At the PBEsol on HSE06 geometries level, a complex of an interstitial Li atom and In on the Hf site (Liᵢ–In(Hf)) in m-HfO₂ (charge +1, spin 1/2, about C1 symmetry, nucleus: O with 2 Hf at 2.07 to 2.11 Å, 1 In at 2.28 Å and 1 O at 2.33 Å, 2.33 Å from the atom with the most spin) shows a ¹⁷O hyperfine coupling (A_xx + A_yy + A_zz)/3 of -28.0 MHz, an anisotropic ¹⁷O hyperfine coupling constant b (A∥ = a + 2b) of -53.2 MHz, an oxygen-17 quadrupole coupling constant (QCC) of -6.33 MHz and a Voronoi atomic spin population ρ of 0.344 electrons. According to r2SCAN on HSE06 geometries, a complex of an interstitial Li atom and Ge on the Si site (Liᵢ–Ge(Si)) in alpha-quartz O₂Si (charge 0, spin 1/2, about C1 symmetry, nucleus: O with 2 Si at 1.61 Å, 3.35 Å from the atom with the most spin) (remark: this charge is never the stable one; in a test radical the isotropic part was over 25% off the all-electron value) has a ¹⁷O hyperfine coupling (A_xx + A_yy + A_zz)/3 of -18.7 MHz and an anisotropic ¹⁷O hyperfine coupling constant b (A∥ = a + 2b) of -1.93 MHz.